α-cristobalite SiO2(101) with 4.9 single silanols per nm², reaction O-H* + SiCl4 → O-SiCl3* + HCl (first ligand exchange), 1.63 nm² cell
functional: HSE06-D3(BJ)//r²SCAN+rVV10
remark: r2SCAN+rVV10 missed its lab check on barriers
barrier height referenced to the adsorbed state: 0.87 eV
transition-state energy relative to the separated reactants: 0.38 eV
reverse activation energy from the adsorbed products: 1.40 eV
energetic span δE, max(E$_j$ − E$_i$) with state j after state i, desorption included: 0.87 eV

CO$_2$/Mo(321)
functional: RPBE//rev-vdW-DF2
remark: the same calculation in rev-vdW-DF2 missed its lab check
E$_{ads}$ (negative if bound): -1.08 eV
E$_{form}$ (ref. H$_2$O(g), CH$_4$(g), H$_2$(g)): 0.94 eV

PdAl2 (space group Fm-3m)
functional: LAK
remark: not checked against measurements
Sharvin conductance per unit area through the (001) plane: 0.965 ×10¹⁵ S/m²
Sharvin conductance per unit area through the (110) plane: 0.925 ×10¹⁵ S/m²
Sharvin conductance per unit area through the (111) plane: 0.976 ×10¹⁵ S/m²
direction-averaged specific Sharvin conductance: 0.956 ×10¹⁵ S/m²

Ru (0001), bare, reaction triazole → C2H2N3* + H* (by C-H scission; triazole = 1,2,4-triazole), surface cell area 1.01 nm², p = 10 Pa
functional: transition-state theory on r²SCAN+rVV10
remark: this method missed its lab check on sticking probabilities
Arrhenius activation energy E$_a$ with the adsorbed state as initial state, T = 250 °C: 0.41 eV
log10 of the pre-exponential factor for the reaction from the adsorbed state in s⁻¹ at 250 °C: 13.7
log k (base 10, k in s⁻¹) for the surface reaction from the adsorbed state at 250 °C: 9.7
log10 k$_r$ (reverse reaction, k$_r$ in s⁻¹) at 250 °C: 1.1
log10 of the reactive sticking probability at 250 °C: 0.0

the gas-phase reaction Al(iPr-amd)(CH3)2 → Al(CH3CH(CH3)NC(CH2)NCH(CH3)CH3)(CH3) + CH4, iPr-amd: N,N'-diisopropylacetamidinate
functional: transition-state theory on r²SCAN-D4//PBE0-D3(BJ) with Lindemann falloff
remark: the same calculation in ωB97M-V missed its lab check on main-group rates
base-10 logarithm of the reaction rate constant in s⁻¹ at 300 °C in N$_2$ at 100 Pa: -10.3

Pca2₁ ZrO$_2$ with Ce on 12.5% of cation sites, the dopants filling neighbouring cation planes one after another along b, stress-free Zr$_{28}$Ce$_4$O$_{64}$ supercell, uniform polarization switching through the Pbcm phase, oxygen passing through the cation planes
functional: LDA
remark: the same calculation in r2SCAN+rVV10 missed its lab check; real films switch at far lower fields
E$_c$,int from the path's maximum slope, forward direction: 13.2 MV/cm
intrinsic coercive field from the maximum slope of the switching path, backward: 13.2 MV/cm

ordered Hf$_{0.5}$Zr$_{0.5}$O$_2$ (space group Pc), migration of the K interstitial, an ordered alloy, path: the lowest for long-range travel along one line, charge +1
functional: r²SCAN
remark: a rival form or path lies close; not checked against measurements
activation energy for migration under hydrostatic strain, volume change -1.5%: 1.685 eV
activation energy for migration under hydrostatic strain, volume change +1.5%: 1.615 eV
hopping barrier for (001) biaxial strain of -2%: 1.517 eV
hopping barrier for (001) biaxial strain of +2%: 1.849 eV
hopping barrier at ε = -1% under uniaxial stress σ ∥ [100]: 1.599 eV
hopping barrier at ε = +1% under uniaxial stress σ ∥ [100]: 1.706 eV

Rh2 adsorbed on clean wurtzite ZnO(10-10), lowest-lying isomer found, unreacted with the support
functional: r²SCAN+rVV10
remark: this method missed its lab check; rests on an intact structure that is metastable against reacting with the surface
energy released per atom when isolated adatoms aggregate into the cluster (positive if exothermic): 0.82 eV
energy to remove one atom from the cluster as an isolated adatom: 1.63 eV
formation energy per atom relative to the bulk metal: 2.63 eV
per-atom atomisation energy of the adsorbed cluster into gas-phase atoms, leaving the clean slab: 3.16 eV

bare Cu(111), reaction [C4H9S]* + Hf(OiPr)4 → OiPr* + [C4H9S]Hf(OiPr)3 (Hf(OiPr)4 = tetraisopropoxohafnium) at a full inhibitor layer of butanethiol (bound by BuSH → C4H9S* + ½ H2; 6.1 per nm²), less one molecule per cell,, 1.48 nm² cell
functional: r²SCAN+rVV10
remark: not checked against measurements; a surface atom is drawn up, over an unknown barrier; the separated products may be too high
overall reaction energy, separated reactants to separated products: 2.46 eV

gas-phase dissociative electron attachment e⁻ + TeH(NHMe) → Te(NHMe) + H⁻
functional: CCSD(T)//ωB97X-D3(BJ)
remark: not checked against measurements
thermochemical threshold at 0 K: 1.86 eV

Br + Mo system (two neutral atoms in free space), lowest state found, E(AB) − E(A) − E(B)
functional: scalar-relativistic MP2
remark: not checked against measurements
interaction energy at a separation of 0.45 Å: 3127.7 eV
interaction energy at a separation of 0.5 Å: 2246.6 eV
interaction energy at a separation of 0.6 Å: 1200.6 eV
interaction energy at a separation of 0.7 Å: 701.4 eV
interaction energy at a separation of 0.8 Å: 437.0 eV
interaction energy at a separation of 0.9 Å: 280.3 eV

β-Si3N4(0001) with 6.0 Si-H and 6.0 NH per nm², reaction RuO4 → RuO4(H)* (in which the surface's Si-H bond parts, with what it took from the surface in brackets), 1.50 nm² cell, gas at 10 Pa
functional: transition-state theory on HSE06-D3(BJ)//r²SCAN+rVV10
remark: r2SCAN+rVV10 missed its lab check on sticking probabilities; an electron probably moves on adsorption; the path was followed in a higher electronic state; with estimated vibrations
log10 of the net turnover frequency in s⁻¹ at 150 °C, neglecting competing reactions: 3.2
log10 of the net turnover frequency in s⁻¹ at 250 °C, neglecting competing reactions: 2.8
log10 of the net turnover frequency in s⁻¹ at 350 °C, neglecting competing reactions: 2.6
log10 of the net turnover frequency in s⁻¹ at 450 °C, neglecting competing reactions: 2.5

SiCl$_2$* on Si-terminated Mo$_5$Si$_3$(110)
functional: RPBE//rev-vdW-DF2
remark: the same calculation in rev-vdW-DF2 missed its lab check
E$_{ads}$ (negative if bound): -1.82 eV
E$_{form}$ (ref. HCl(g), SiH$_4$(g), H$_2$(g)): -1.90 eV

aqueous equilibrium [Si(C2H3O2)(OH)4]⁻ ⇌ [SiO2(C2H3O2)(OH)]²⁻ + H2O + H⁺, ligand, in any protonation state: acetate
functional: r²SCAN-D4/SMD//B3LYP-D4 with no outer waters and a literature proton hydration energy
remark: the same calculation in ωB97M-V/SMD missed its lab check; the method's mean absolute error on like measurements is 4.0 log units
pK_a at 25 °C: 25.3

4H-SiC(0001) with each surface Si atom singly terminated by hydrogen, band of the Si-H stretch of SiH bonded to three C (the higher in wavenumber of 2 such; 2 modes per cell) at the reacting site after the step Si-H* + HfCl4 → Si-HfCl3* + HCl, lateral cell size 1.0 nm²
functional: PBEsol
remark: not checked against measurements; the product may have lower forms
infrared intensity per cell for polarization perpendicular to the surface: 6.7 km/mol

AlAs (aluminum arsenide) (space group F-43m), under (111)[11-2] shear, all other stress components relaxed
functional: RPBE
remark: the same calculation in r2SCAN missed its lab check; another distortion may set in much earlier
ideal shear strength (ISS) taken as the first peak in true stress: 5.59 GPa

gaseous CHICO, 10 Pa in 100 Pa N$_2$
functional: unimolecular rate theory on ωB97M-V//PBE0-D3(BJ)
remark: this method missed its lab check on main-group rates; faster routes may be missing
log k upper limit (base 10, k in s⁻¹) for total one-step unimolecular decomposition at 100 °C: -17.3
log k upper limit (base 10, k in s⁻¹) for total one-step unimolecular decomposition at 200 °C: -11.1
log k upper limit (base 10, k in s⁻¹) for total one-step unimolecular decomposition at 300 °C: -7.1
log k upper limit (base 10, k in s⁻¹) for total one-step unimolecular decomposition at 400 °C: -4.3
temperature for an upper-limit total one-step unimolecular decomposition rate of 0.01 s⁻¹: 520 °C

rutile germanium dioxide (space group P4$_2$/mnm), S-on-O substitution (S$_{O}$), chemical potentials referenced to the elemental phases
functional: rev-vdW-DF2 with HSE06 band edges
remark: not checked against measurements
formation energy (E$_F$ = E$_g$/2): 5.78 eV
defect charge state q (E$_F$ at midgap): 0.00 e

aqueous conversion of [Cu(C2H3N3)(H2O)2]⁺ (T-shaped, singlet, ligand bound by 1 ring N, protonated at ring N) to [Cu(C2H3N3)(H2O)]⁺ (linear, singlet, ligand bound by 1 ring N, protonated at ring N), balanced by liquid water; ligand, in any protonation state: 1,2,3-triazole
functional: r²SCAN-D4/SMD//B3LYP-D4 with no outer waters
remark: not checked against measurements
standard free energy change ΔG° at 25 °C: 3.0 kJ/mol

NiSi(010) (clean surface, Pnma indexing, b = shortest axis), F atom (bonded to W, and to Ni of the surface) of intact adsorbed WF6, adsorption density 0.89 nm⁻²
functional: r²SCAN+rVV10
remark: the thin slab distorts; the surface is metastable, as it has a lower form; partly dissociated, with a bond stretched by over 18%; at best metastable, as a reacted form is lower
internuclear distance of the fluorine-tungsten bond: 1.93 angstrom
distance from adsorbate F to the bonded surface Ni atom: 2.15 angstrom
height h above the top non-H atom of the adsorbate-free slab: 2.1 angstrom

ZnInGaO4 (space group R3m), Ca on In's site
functional: DD-RSH-CAM
remark: a lower state may be missing; a further charge may be stable; this method missed its lab check
q$_{min}$ (lowest stable charge state): -1 e

H$_2$F$_3$⁻ attack on a SiF$_3$-OSiH$_3$ cluster representing SiO$_2$ with Si–O bond rupture in aqueous medium, 3 additional explicit water molecules, 1 M etchant, associative mechanism
functional: ωB97M-V/SMD//B3LYP-D4
remark: this method missed its lab check
relative electronic energy of the pre-reactive complex (separated reactants set to zero): -39.5 kJ/mol
electronic energy of TS1 (Si–F bond formation) relative to the isolated reactants: -41.8 kJ/mol
relative electronic energy of the first intermediate (adduct, separated reactants = 0): -89.0 kJ/mol
electronic energy of the second transition state relative to the separated reactants (Si-F forms and 3 H transfers): -70.2 kJ/mol
electronic energy of the second intermediate (adduct) relative to the isolated reactants: -113.9 kJ/mol
ΔE(TS3, H transfer) relative to isolated reactants: -114.7 kJ/mol

amorphous Al2O3 with 7.2 OH per nm², carrying the product of O-H* + Mo(NtBu)2(NMe2)2 → O-Mo(NtBu)2(NMe2)* + HNMe2, H2 adsorbed, 2.22 nm² cell, gas at 10 Pa
functional: transition-state theory on HSE06-D3(BJ)//r²SCAN+rVV10
remark: not checked against measurements; one patch of a glass that a learned potential made; the precursor's own reaction is doubtful; the slab has a lower form
log10 θ$_{eq}$ of the intact molecule at 250 °C, neglecting reactions: -7.7

gaseous BiF2, name: bismuth difluoride
functional: r²SCAN-D4//ωB97X-D3(BJ)
remark: not checked against measurements; a ground state's spin is unsure
adiabatic EA: 1.77 eV
vertical photodetachment energy of the anion: 2.85 eV